1. the aqueous cleavage of the Ge-O bond of GeH(GeH3)2-OH (a cluster model of germanium) by H3PO4, 3 further explicit waters, etchant at 1 mol/L, associative path: ωB97M-V/SMD//B3LYP-D4 (remark: this method missed its lab check) ΔG(separated reactants → reactant complex) at 25 °C 13.9 kJ mol⁻¹, relative Gibbs energy of the intermediate adduct (25 °C, separated reactants taken as zero) 5.5 kJ mol⁻¹, Gibbs free energy of the product complex relative to the separated reactants at 25 °C -5.5 kJ mol⁻¹
2. glassy InGaZnO₄, H atom (neighbours Ga at 1.62 Å (which has 2 O), Zn at 1.75 Å (4 O); nearest O at 2.21 and 2.47 Å) at an O vacancy holding one H (charge -1; as H on metal; the missing O was bonded to 1 In, 1 Ga and 1 Zn; nearest metals In at 1.5 Å, Ga at 1.6 Å, Ga at 2.6 Å, Ga at 3.5 Å and Ga at 3.6 Å): HSE06 on r²SCAN geometries (remark: such values missed their lab check, which had only other elements; a learned potential made the glass; the structure isn't a minimum in HSE06; metals trap two of the electrons, and in HSE06 such forms are almost never as stable as charge +1) electric quadrupole coupling constant C_Q of the ²H nucleus 0.080 MHz, EFG tensor asymmetry 0.35
3. reaction of [Sb(OH)₄]⁻ with H₃PO₄ in water to give [Sb(HPO₄)(OH)₂(H₂O)]⁻ and H₂O, ligand, in any protonation state: phosphate: LC-ωPBE-D3(BJ)/SMD//B3LYP-D4 with no outer waters (remark: not checked against measurements, and ωB97M-V/SMD's mean absolute error on binding constants is 8.1 log units) log10 equilibrium constant (25 °C) 15.4
4. gas-phase Co(CO)(NO)(OH₂) fragmentation yielding Co(CO)(OH₂) and NO: PBE0-D3(BJ)//ωB97X-D3(BJ) (remark: not checked against measurements) bond cleavage energy at 0 K 1.83 eV
5. H₂O₂ adsorbed on Si(100)-(2×1) with one OH and one H per dimer, all OH on the same side of the row, molecular adsorption, coverage 0.85 nm⁻²: rev-vdW-DF2//r²SCAN+rVV10 (remark: not checked against measurements; at best metastable, as a reacted form is lower in r2SCAN+rVV10) E_slab+ads − E_slab − E_ads,free -0.72 eV
6. gas-phase dissociative ionization e⁻ + Cu(acac)(OH2) → Cu(OH2) + acac⁺ (rearranged) + 2 e⁻, acac: acetylacetonato: PBE0-D3(BJ)//ωB97X-D3(BJ) (remark: not checked against measurements) Eth (thermochemical, 0 K) 12.10 eV
7. gas-phase ion-pair formation e⁻ + Mo(NtBu)Cl2 → Mo(NtBu)Cl⁺ + Cl⁻ + e⁻: PBE0-D3(BJ)//ωB97X-D3(BJ) (remark: not checked against measurements) Eth (thermochemical, 0 K) 7.99 eV
8. aqueous conversion of [BaF(H2O)7]⁺ (distorted dodecahedral, singlet) to [BaF(H2O)6]⁺ (capped trigonal prismatic, singlet), balanced with H2O(l): PBE0-D3(BJ)/SMD//B3LYP-D4 with no outer waters (remark: not checked against measurements) standard Gibbs energy change at 25 °C 12.9 kJ mol⁻¹
9. gas-phase reaction BH2(NH2) → BH + NH3: ωB97M(2)//PBE0-D3(BJ) (remark: not checked against measurements) reaction enthalpy change, ΔH_rxn (298 K) 497.2 kJ mol⁻¹
10. cubic Y2O3 (Ia-3), Mn on Y's site, in its lowest form at each charge: HSE (remark: not checked against measurements) trap level Et − Ev (+1/0) 1.96 eV, shift per unit pressure of the (+1/0) defect level measured from the valence band edge, ET − EV 44 meV/GPa, pressure coefficient of the energy separation from the (+1/0) level up to the CBM -15 meV/GPa
11. H2S adsorbed on 4H-SiC(0001), with one H on each top Si atom, coverage 1.02 per nm², intact: rev-vdW-DF2//r²SCAN+rVV10 (remark: not checked against measurements) E_slab+ads − E_slab − E_ads,free -0.12 eV
12. amorphous SiO₂ with a surface OH density of 4.1 nm⁻², reaction O-H* + SiH2I2 → O-SiHI2* + H2 (first ligand exchange), periodic cell with a 1.45 nm² cross section: transition-state theory on HSE06-D3(BJ)//r²SCAN+rVV10 with a CCSD(T) cluster correction (remark: r2SCAN+rVV10 missed its lab check on barriers; a lower path may exist; one patch of a glass that a learned potential made) log10 surface reaction rate constant (s⁻¹, from the adsorbed state, 300 °C) -2.1, log10 surface reaction rate constant (s⁻¹, from the adsorbed state, 400 °C) -0.1
13. (100) facet of HfF₄, reaction HfH2* + 2 F* → Hf vacancy + HfH2F2(g) at a top Hf atom (originally bonded to 6 F), lateral cell area of 1.52 nm²: r²SCAN+rVV10 (remark: not checked against measurements) etch product desorption energy 3.60 eV
14. polar orthorhombic hafnium dioxide (Pca2₁, no. 29), tantalum-for-hafnium substitution, each chemical potential set to the energy per atom of the pure element: HSE (remark: an unsure finite-size correction; a hybrid suits this metal reservoir poorly; not checked against measurements) formation energy (charge -5, Fermi level at VBM) 30.53 eV
15. a-InGaZnO (In:Ga:Zn = 3:1:2), Ga atom (bonded to 4 O; 3.80 Å from the defect) at an O vacancy holding one H (charge +1; as H on metal; the missing O was bonded to 2 In and 1 Ga; nearest metals In at 2.0 Å, In at 2.4 Å, Ga at 2.4 Å, Ga at 3.2 Å and Zn at 3.5 Å): HSE06 on r²SCAN geometries (remark: such values missed their lab check; a learned potential made the glass) ⁷¹Ga quadrupole coupling constant (C_Q) 23.4 MHz
16. (530) symmetric tilt boundary between bcc Mo grains with a Σ17 misorientation about [001]: r²SCAN (remark: not checked against measurements) W_sep (work of separation) 4.55 J/m^2